Calculated properties

formula; system; functional; remark; result
gaseous Ga(O)Me; name: methyloxogallium; binary-encounter-Bethe (BEB) theory on Hartree-Fock orbitals with an ωB97M-V threshold; not checked against measurements; "σ_ion (total, electron impact, 70 eV) 7.71 Å²; σ_ion (total, electron impact, 100 eV) 7.65 Å²; σ_ion (total, electron impact, 200 eV) 6.37 Å²; σ_ion (total, electron impact, 500 eV) 4.01 Å²; σ_ion (total, electron impact, 1000 eV) 2.53 Å²"
Si-terminated ZrSi2(021) with one Si atom in the surface plane replaced by Sb; axes c < a < b; r2SCAN+rVV10 on rescaled rev-vdW-DF2 geometries; the same calculation in rev-vdW-DF2 missed its lab check on pure metals; "substitutional impurity formation energy (μ_Sb set by gaseous SbH3 minus 3/2 H2, μ_Si by bulk solid Si) -2.26 eV; energy change on moving the impurity to this site from an equivalent site 5.6 Å below the surface -2.18 eV"
amorphous HfO2 with 6.7×10¹⁴ OH/cm²; "reaction [C2H5O]* + MoCl5 → Cl* + [C2H5O]MoCl4 at a full inhibitor layer of ethanol (bound by EtOH + OH* → C2H5O* + H2O; 5.9 per nm²), 1.19 nm² cell, gas at 10 Pa"; transition-state theory on rev-vdW-DF2//r2SCAN+rVV10; "not checked against measurements; an unconfirmed saddle; one patch of a glass that a learned potential made; with estimated vibrations"; log10 of the surface reaction rate constant relative to the adsorbed state, k in s⁻¹, T = 400 °C 1.9
bare W(110) versus amorphous Si3N4 with surface densities of 4.3 nm⁻² NH2 and 4.3 nm⁻² NH; "initial uptake of MoOF4 after the inhibitor bis(dimethylamino)dimethylsilane (100 Pa; a full layer wherever it stays), precursor at 10 Pa"; transition-state theory on r2SCAN+rVV10 (no better than guessing on published processes); "this method missed its lab check on sticking probabilities; first steps on ideal surfaces, not a film's selectivity; one patch of a glass that a learned potential made; the slab has a lower form; this approach missed its lab check on selectivity; uptake on W(110) is rough"; "log10[uptake rate on W(110) / uptake rate on Si3N4] at 250 °C 0.0; log10[uptake rate on W(110) / uptake rate on Si3N4] at 400 °C 0.0"